Computed values

Within SG4, SbAl₃P₄ [#156] is found to have a calculated Eg of 0.00 eV.